Calculated properties

crystal & symmetry & method & remark & top optical phonon [cm⁻¹] \\
\hline
Al2SeTe & P-6m2, no. 187 & PET-OMat-S+D3(BJ) (machine-learned potential) & without LO-TO splitting & 447 \\
scandium indium gallium nitride (ScIn2Ga2N5) & Imm2, no. 44 & PET-OMAD-S (machine-learned potential) & without LO-TO splitting & 658 \\